monoclinic As$_{2}$LiO$_{7}$Y [#5] by r2SCAN -> E$_{form}$ -2.1 eV per atom
CsGaSbH [P3m1] by r2SCAN+rVV10 -> E$_{form}$ -0.4 eV per atom